First-principles data

When GaN with 33.3% cation-site In doping in the layered-hexagonal (h-BN-type) phase, layers held planar (film constrained in plane to the (0001) net of the wurtzite phase, equibiaxial strain -2%, alloy modeled by one Ga32In16N48 SQS) is calculated with LDA (remark: not checked against measurements), the total energy difference with respect to the wurtzite-phase film is 613.3 meV per formula unit. We ran B2GP-PLYP-D3(BJ)//ωB97X-D3(BJ) on the gas-phase ion-pair formation e⁻ + ZnEt2(NHMe2) → ZnEt(NHMe2)⁺ + C2H5⁻ + e⁻ (remark: not checked against measurements) and found that its thermochemical threshold at 0 K is 7.83 eV. When a Ga atom (bonded to 4 O; 3.49 Å from the defect) at an O vacancy (charge 0; the missing O was bonded to 3 In and 1 Ga; nearest metals Ga at 1.8 Å, In at 2.0 Å, In at 2.4 Å, In at 2.5 Å and Ga at 3.5 Å) in a-In–Ga–Zn–O with cation ratio In:Ga:Zn = 2:1:2 is calculated with LAK on r2SCAN geometries (remark: such values missed their lab check; a learned potential made the glass), the ⁷¹Ga quadrupolar coupling constant C_Q is -22.0 MHz. When a C atom (in C8H12HfNO2; bonded to H, 2 C and Hf; one of 5 alike) of the adsorbed product of the step O-Hf(C5H5)(NMe2)2* + HCOOH → O-Hf(C5H5)(NMe2)(O2CH)* + HNMe2 (earlier: HfCp(NMe2)3 binds at O-H and loses NMe2 as HNMe2) on α-cristobalite SiO2(101) with 4.9 single silanols per nm² (coverage 0.61 per nm²) is calculated with HSE06 ΔSCF on r2SCAN+rVV10 geometries (remark: not checked against measurements; the product may have lower forms), the C 1s chemical shift ΔEb against C with H, 2 C and Hf neighbours in HfCp(NMe2)3 vapour is 0.42 eV. When an O atom (in HO2; bonded to O, and to Si of the surface; accepting an H bond from O) of reacted O3 (split into OH (with H from the slab, on Si) and HO2 (with H from the slab, on Si)) on Si-face 4H-SiC(0001) with 1 ML of H in on-top sites (surface coverage 1.02 nm⁻²) is calculated with r2SCAN+rVV10 (remark: other products may be lower), the interatomic distance between bonded O atoms is 1.46 Å, the adsorbate–surface O–Si bond length is 1.69 Å, the r(H···A) as hydrogen-bond acceptor from O–H is 2.07 Å and the Δz above the uppermost heavy atom of the adsorbate-free surface is 1.6 Å. When gaseous RhCp(NMe3)⁺ (doublet, cation of: (cyclopentadienyl)(trimethylamine)rhodium) is calculated with ωB97X-D3(BJ), the stockholder (Hirshfeld) charge on Rh is 0.42 e, the q_Hirshfeld(Cp) is 0.19 e, the Hirshfeld charge on the trimethylamine ligand is 0.38 e, the Hirshfeld spin population on the Rh atom is 0.70, the Hirshfeld spin on Cp is 0.26 and the Hirshfeld spin population on the trimethylamine ligand is 0.04. We ran PBEsol ΔSCF on r2SCAN geometries on Zr substituting for Mg in magnesium oxide (charge +2, atom: Mg with 6 O at 2.04 to 2.17 Å, 3.1 Å from the defect) (remark: such values missed their lab check, which had only other elements; the frozen core may make Mg's shifts 10 to 20% too large) and found that its EB(Mg 2p) − EB(Mg 2p, perfect crystal) is 0.88 eV. When (cyclopentadienyl)tris(dimethylamido)hafnium adsorbed on a full inhibitor layer of C6H6 (bound by C6H6 → C6H6*; 2.5 per nm²) on Ru (0001), bare (surface cell area 1.57 nm²) is calculated with transition-state theory on rev-vdW-DF2//r2SCAN+rVV10 (remark: not checked against measurements; with estimated vibrations), the log10 of the rate constant for non-dissociative desorption in s⁻¹ at 150 °C is 12.1. When an O atom (bonded to 2 Ga and 1 Zn at 1.84 to 1.95 Å) in amorphous InGaZnO4 of low density (4.75 g/cm³) (defect-free, quenched sample 5) is calculated with r2SCAN with semicore states (remark: such values missed their lab check; a learned potential made the glass), the ¹⁷O quadrupolar coupling constant C_Q is 5.07 MHz. When anatase TiO2 with 1 Pb for Ti and 2 Ta for Ti in 8 formula units (lowest arrangement found, stress-free, space group P2) is calculated with PBEsol (remark: not checked against measurements), the ω_min of the optical phonons at Γ (24-atom cell, nonanalytic term excluded) is 47 cm-1 and the maximum optical phonon frequency at Γ (24-atom cell, LO–TO splitting neglected) is 913 cm-1. We ran ωB97M-V//ωB97X-D3(BJ) on the gas-phase dissociation ZnEt(OSiMe3)⁺ → Zn(OSiMe3)⁺ (rearranged) + C2H5 (remark: not checked against measurements) and found that its ΔE of dissociation at 0 K is 0.32 eV. When a (001) superlattice of rutile TiO2 and SiO2 (3 and 1 cation planes in turn, stress-free, space group Amm2, the ideal rutile cell's axes a ≤ b) is calculated with r2SCAN+rVV10 (remark: not checked against measurements; undoped rutile TiO2 comes out much too soft), the mean Ti polar displacement along the a axis is 0.083 Å, the avg. Ti polar shift ∥ b is 0.083 Å and the mean polar displacement Δ_Ti along c is 0.000 Å. When the reaction acac* → CH3C(O)CC(CH3)O* + H* on Ru/Si-terminated CsCl-type RuSi(110) (acac: acetylacetonate) is calculated with r2SCAN+rVV10//rev-vdW-DF2 (remark: not checked against measurements), the reaction energy relative to isolated adsorbed species, without coadsorbate interactions is 0.00 eV. When Y-doped tetragonal (P42/nmc) Hf0.5Zr0.5O2 with Y on 6.25% of cation sites and compensating vacancies on 1.56% of O sites (-3% biaxial strain relative to the polar phase's (111) plane, lowest-energy orientation for this phase, one Hf15Zr15Y2O63 SQS cell) is calculated with HSE06 on r2SCAN+rVV10 geometries (remark: not checked against measurements; the tetragonal cell is distorted, and is tetragonal only on average), the calculated band gap (counting any defect levels) is 5.46 eV. We ran DD-RSH-CAM on Ta substituting for Ga in gallium phosphide and found that its shortest Ta–P bond length, q = +2 is 2.39 Å, its Δr(Ta) from the lattice site, q = +2 is 0.11 Å, its shortest Ta–P bond length, q = +1 is 2.40 Å, its Δr(Ta) from the lattice site, q = +1 is 0.09 Å, its shortest Ta–P bond length, q = 0 is 2.41 Å and its Δr(Ta) from the lattice site, q = 0 is 0.04 Å. When one N atom replacing one O atom in amorphous Ga-Zn oxide (Ga:Zn atomic ratio 5:1) (O site, d(Ga–O) = 1.81, 1.87, 1.96 Å in the defect-free cell, EF = E_CBM, chemical potentials from ½N2 and ½O2) is calculated with r2SCAN (remark: a learned potential made the glass; not checked against measurements, and a related check on crystals missed; one site in one model), the defect formation energy, q = +1 is 6.15 eV and the defect formation energy, q = -1 is 3.31 eV. We ran ωB97M-V//ωB97X-D3(BJ) on cleavage of the Si(NH2)3–F bond in gas-phase SiF(NH2)3 (remark: not checked against measurements) and found that its bond strength (BDE, 0 K) is 7.09 eV. We ran ωB97M-V//ωB97X-D3(BJ) on the gas-phase dissociation PtCp(OH)⁻ (rearranged) → PtCp + OH⁻ (remark: not checked against measurements) and found that its ΔE of dissociation at 0 K is 3.73 eV. When gaseous VCl3(NMe2) (name: trichloro(dimethylamido)vanadium) is calculated with ωB97M-V//ωB97X-D3(BJ), the ΔE_relax (anion, neutral geometry → anion geometry) is -0.52 eV. When a Br atom (bonded to H, and to Ti of the surface) of intact adsorbed HBr on clean (001) face of TiSi2 in the C54 structure (surface coverage 0.64 nm⁻²) is calculated with PBEsol ΔSCF on r2SCAN+rVV10 geometries (remark: its lab check passed, but had no case like this; the thin slab distorts; the surface is metastable, as it has a lower form; at best metastable, as a reacted form is lower), the Br 3d5/2 XPS peak position on a Fermi-referenced binding-energy scale calibrated with one measured line is 71.05 eV. We ran r2SCAN on sigma-5 (310)[001] symmetric tilt grain boundary in fcc Cu with Co impurity (solute replacing Cu at 2.1 Å from the GB plane, coverage of 1 atom per 0.81 nm²) (remark: this method missed its lab check) and found that its ΔE_seg (bulk Cu substitutional reference, negative = exothermic segregation) is 0.00 eV. When Ag diffusion via vacancies in cubic titanium carbide [Fm-3m, no. 225] (replacing titanium, with a titanium-site vacancy as its partner) is calculated with optB86b-vdW on r2SCAN geometries (remark: the same calculation in r2SCAN missed its lab check; a lower path may be missing), the activation energy of diffusion at a fixed vacancy concentration is 3.67 eV. We ran PBEsol ΔSCF on r2SCAN+rVV10 geometries on a C atom (bonded to H and 2 O, and to Ru of the surface) of intact adsorbed HCOOH on bare, unpassivated (110) RuAl (surface coverage 1.00 nm⁻²) (remark: its lab check passed, but had no case like this; at best metastable, as a reacted form is lower) and found that its C 1s XPS peak position on a Fermi-referenced binding-energy scale calibrated with one measured line is 286.69 eV. When the reaction Si-CH3 + H2S → Si-SH + CH4 of one molecule with one Si-CH3 bond in amorphous organosilicate dielectric (SiCOH) averaging 0.67 methyl groups per silicon atom (simulated as Si27C18O45H54) (reactant complex at a single typical site: bond length 1.84 Å, Si under attack with 3 O and 1 C neighbors, departing C with 3 H and 1 Si neighbors at 111°, 111° and 111° to the bond) is calculated with r2SCAN+rVV10 (remark: the glass is a bond-switching model), the atoms-in-molecules (AIM) charge on the Si undergoing attack is 3.16 e, the Bader charge on the leaving C atom is -0.77 e, the q_Bader(S of the molecule) is 0.10 e and the net atomic charge of the transferred H from Bader analysis is -0.04 e. We ran LDA on the tetragonal polymorph of ZrO2 (P42/nmc) with silicon replacing 12.5% of the host cations (relaxed lattice parameters and positions (zero stress), one Zr28Si4O64 SQS, no configurational averaging) (remark: not checked against measurements; the tetragonal cell is distorted, and is tetragonal only on average) and found that its min(apc, bpc, cpc) is 4.997 Å, its intermediate pseudo-cubic cell parameter is 5.000 Å and its maximum pseudocubic lattice parameter is 5.156 Å. We ran r2SCAN on Pbca Hf0.5Zr0.5O2 doped with W on 6.25% of cation sites, charge-compensated by vacancies on 3.12% of cation sites (relaxed lattice parameters and positions (zero stress), one Zr15Hf14W2O64 SQS, no configurational averaging) (remark: not checked against measurements) and found that its min(apc, bpc, cpc) is 5.020 Å, its intermediate pseudo-cubic cell parameter is 5.066 Å and its maximum pseudocubic lattice parameter is 5.240 Å. We ran LC-ωPBE-D3(BJ)/SMD//B3LYP-D4 on Si-O bond breaking by HF + H3O⁺ (aqueous, SiO_xN_y cluster model Si(NH2)3-OSiH3) (explicit solvation by 3 extra waters, 1 molar etchant in preassociated form, associative channel) (remark: this method missed its lab check; in ωB97M-V/SMD it lies below a neighboring minimum, so is no barrier from that side) and found that its Gibbs free energy change from the isolated reactants to the second transition state (involving 2 H transfers) at 25 °C is -71.9 kJ/mol and its ΔG(isolated reactants → H-transfer TS4) at 25 °C is -94.5 kJ/mol. We ran r2SCAN on polar orthorhombic (Pca21) ZrO2 with Mg on 3.12% of the cation sites and compensating vacancies on 1.56% of the O sites ((111) film at +3% biaxial strain, one quasi-random Zr31MgO63 cell, single domain, axis 1 the long one and 3 along the polarization as counted from fluorite) (remark: not checked against measurements; the polar phase is strongly distorted) and found that its second-order elastic constant C11 is 159 GPa, its second-order elastic constant C22 is 337 GPa, its second-order elastic constant C33 is 348 GPa, its second-order elastic constant C23 is 95 GPa, its second-order elastic constant C13 is 25 GPa and its second-order elastic constant C12 is 44 GPa. We ran B3LYP-D4/C-PCM on the first transition state in the aqueous cleavage of the Si-O bond of Si(NH2)2(OH)-OSiH3 (a cluster model of silicon oxynitride) by HF2⁻ (3 further explicit waters, etchant at 1 mol/L, associative path; at this point: Si-F forms) and found that its length of the Si–O bond to the leaving group is 1.633 Å, its magnitude of the unstable-mode frequency is 90 cm-1, its d(Si–F) of the forming bond is 2.506 Å and its angle between the incoming and leaving groups at the reaction center is 175 degrees. When Mg on In's site in InAl7N8 [Cm] (an ordered alloy) is calculated with HSE06 (remark: a further charge may be stable; not checked against measurements), the highest stable charge state is 0.00 e and the lowest thermodynamically stable charge state is -1 e. We ran ωB97M-V//PBE0-D3(BJ) on the gas-phase reaction P(OMe)3 → P(OMe)2 + OMe (remark: not checked against measurements) and found that its bond dissociation energy at 298 K (as an enthalpy) is 385.1 kJ/mol, its reaction Gibbs free energy at 298 K and 1 bar is 332 kJ/mol, its reaction Gibbs free energy at 500 K and 1 bar is 295 kJ/mol and its reaction Gibbs free energy at 700 K and 1 bar is 259 kJ/mol. When V_O + H near the interface of a-Al2O3 on a-InGa3Zn2O8 (distance from interface 1 into the amorphous Al2O3: 1.2 Å) is calculated with TASK (remark: one site in one model; shallow levels aren't counted; the passivant doesn't stay bonded at the defect; includes a wider rearrangement of the stack; its depth differs with its charge), the thermodynamically stable charge state with EF at the valence band maximum of amorphous InGa3Zn2O8 is 3 e and the equilibrium charge state at EF = EC in a-InGa3Zn2O8 is 1 e.